{"formula": "Rb2Na2PBr", "sg": "P4mm", "xc": "PBE", "ρ_calc [g/cm³]": 2.672, "⟨d_NN⟩ [angstrom]": 3.113, "a-axis length [angstrom]": 5.081, "length of lattice vector c [angstrom]": 7.892, "mean distance between the Rb site and its first-shell neighbors [angstrom]": 3.857}
{"formula": "GdLiO2", "sg": "I41/amd", "xc": "PBEsol", "ρ_calc [g/cm³]": 6.143, "⟨d_NN⟩ [angstrom]": 2.255, "a-axis length [angstrom]": 4.463, "length of lattice vector c [angstrom]": 10.65, "mean bond length between the Gd site and its 6 nearest neighbours [angstrom]": 2.283}
{"formula": "Hf2MnNi", "sg": "P4/mmm", "xc": "PBEsol", "ρ_calc [g/cm³]": 12.84, "⟨d_NN⟩ [angstrom]": 2.693, "a-axis length [angstrom]": 3.136, "length of lattice vector c [angstrom]": 6.192, "mean bond length between the Mn site and its 8 nearest neighbours [angstrom]": 2.682}
{"formula": "AuLiS2", "sg": "P1", "xc": "PBE", "ρ_calc [g/cm³]": 5.477, "⟨d_NN⟩ [angstrom]": 2.391, "a-axis length [angstrom]": 7.024, "cell parameter along the b axis [angstrom]": 7.323, "length of lattice vector c [angstrom]": 7.729}
{"formula": "SnSiO3", "sg": "R32", "xc": "PBE", "ρ_calc [g/cm³]": 5.607, "⟨d_NN⟩ [angstrom]": 1.935, "a-axis length [angstrom]": 5.444, "length of lattice vector c [angstrom]": 13.49, "mean bond length between the Sn site and its 6 nearest neighbours [angstrom]": 2.523}
{"formula": "L11 CoPt", "sg": "R-3m", "xc": "PBEsol", "ρ_calc [g/cm³]": 16.16, "⟨d_NN⟩ [angstrom]": 2.622, "a-axis length [angstrom]": 2.664, "length of lattice vector c [angstrom]": 12.74, "minimum distance from Pt to any other atom [angstrom]": 2.622, "expt.": "CoPt (phase not stated): density = 15.7 g/cm³ (X-ray density)"}
{"formula": "YCd4BiO4", "sg": "P4/mmm", "xc": "PBE", "ρ_calc [g/cm³]": 7.092, "⟨d_NN⟩ [angstrom]": 2.346, "a-axis length [angstrom]": 4.760, "length of lattice vector c [angstrom]": 8.387, "mean bond length between the Bi site and its 8 nearest neighbours [angstrom]": 3.047}
{"formula": "Hf2BiKO6", "sg": "Amm2", "xc": "PBEsol", "ρ_calc [g/cm³]": 8.368, "⟨d_NN⟩ [angstrom]": 2.126, "a-axis length [angstrom]": 8.220, "cell parameter along the b axis [angstrom]": 5.748, "length of lattice vector c [angstrom]": 5.889, "mean bond length between the Bi site and its 11 nearest neighbours [angstrom]": 2.794}